{"formula": "NdCuW2O8", "sg": "P-1", "case": "electrons as charge carriers", "xc": "r²SCAN + spin-orbit coupling", "Seebeck coefficient at 300 K (doping 1e+18 per cm³) [μV/K]": -614, "Seebeck coefficient at 300 K (doping 1e+19 per cm³) [μV/K]": -416, "Seebeck coefficient at 300 K (doping 1e+20 per cm³) [μV/K]": -222, "Seebeck coefficient at 300 K (doping 1e+21 per cm³) [μV/K]": -67}